First-principles data

- PtAg5 in P-62m, (10-10) surface, 4.3 Å film: DFT (PBEsol) vacuum work function 4.56 eV
- rhombohedral CsIF<sub>6</sub>(11-20) slab in #148, t<sub>film</sub> = 8.1 Å: r2SCAN+SOC EA 3.27 eV
- monoclinic TiSnS<sub>4</sub>(010) slab in #14, t<sub>film</sub> = 9.2 Å: DFT (PBEsol) IP 5.27 eV
- ScNiSn in F-43m, (110) surface, 4.3 Å film: DFT-LDA vacuum work function 3.80 eV
- Bi2Te3-type In<sub>2</sub>Te<sub>3</sub>, phosphorus replacing indium, 1-in-14 replacement: r2SCAN+rVV10 substitutional energy 1.00 eV
- orthorhombic TaPt<sub>2</sub>Pd(100) slab in #59, t<sub>film</sub> = 13.6 Å: HSE06 hybrid DFT calculated E<sub>gap</sub> 0.00 eV
- monoclinic IrSnSe<sub>4</sub> in #12, 2D form, N = 2 layers: r2SCAN+D3(BJ) mean nearest-neighbour distance 2.509 Å, thickness d from the bottommost to the topmost atom 8.608 Å, mean interlayer distance 5.630 Å
- In2AlN3 in P-3m1, (10-10) surface, 13.6 Å film: HSE06 hybrid DFT (remark: doubtful) vacuum work function 5.03 eV